At the RPBE//rev-vdW-DF2 level, CH₃CH₂I adsorbed on the Ru(0001) surface with 1.9 preadsorbed EtCp ligands per nm² (1.59 nm² cell) (remark: the same calculation in rev-vdW-DF2 missed its lab check on clean surfaces; the clean surface's cell may differ in width) shows a change in adsorption energy from the clean surface (positive if weaker) of 0.38 eV.
According to RPBE//rev-vdW-DF2, CHOH on F-precovered Mo(110) (10.7 F/nm²) (1.12 nm² cell) (remark: the same calculation in rev-vdW-DF2 missed its lab check on clean surfaces; the layer rearranges into a higher form than its reference, and a lower one may exist; an adsorbed state may be short-lived; the layer has a lower arrangement that the search missed) has a change in adsorption energy from the clean surface (positive if weaker) of 0.14 eV.